First-principles data

Task: estimate the r2SCAN result for the (010) surface of Ag2ZnGeS4 (Pmn21) (13.9 Å film).
Answer: E_surf 0.2 J/m2

Q: What does r2SCAN give for the (010) surface of ScPdAg (Cmcm) (13.7 Å film)?
A: The E_surf is 1.7 J/m2.

Task: estimate the r2SCAN result for the (110) surface of Mg2STe (I-42d) (8.6 Å film).
Answer: E_surf 0.5 J/m2

Q: What does HSE06 give for a (112̄0) slab of AuCoO₂ (R3̄m) (12.9 Å film) (remark: doubtful: it includes the strain energy of another functional's geometry)?
A: The E_surf is 1.1 J/m2.

Q: What does vdW-DF2 give for a (1 0 0) slab of ordered RbCl₀.₈I₀.₂ (C2/m) (13.6 Å film)?
A: The E_surf is 0.3 J/m2.

Q: What does PBEsol give for a (101̄0) slab of magnesium nitride (P6₃/mmc) (9.0 Å film)?
A: The E_surf is 1.4 J/m2.

Q: What does MS0 give for a (1 1 0) slab of tin disulfide (I4̄2d) (10.1 Å film)?
A: The E_surf is 0.6 J/m2.

Q: What does LDA give for a (1 0 0) slab of Tl₂ZnSiTe₄ (I4̄2m) (12.5 Å film) (remark: doubtful: it includes the strain energy of another functional's geometry)?
A: The E_surf is 0.3 J/m2.

Q: What does MACE-MPA-0 (machine-learned potential) give for a (0 1 0) slab of InGa₃N₃As (Cm) (5.2 Å film)?
A: The E_surf is 0.6 J/m2.

Task: estimate the HSE06 result for a (101̄0) slab of ZrNi₃Ge₂ (P6₃/mmc) (6.8 Å film) (remark: doubtful: it includes the strain energy of another functional's geometry).
Answer: E_surf 2.0 J/m2

Q: What does PBEsol give for a (1 1 0) slab of NiSn₆Bi (C2/m) (10.3 Å film)?
A: The E_surf is 0.6 J/m2.

Task: estimate the HISS+SOC result for a (1 0 0) slab of Rb₂MgHF₃ (Immm) (4.0 Å film) (remark: doubtful: it includes the strain energy of another functional's geometry).
Answer: E_surf 0.3 J/m2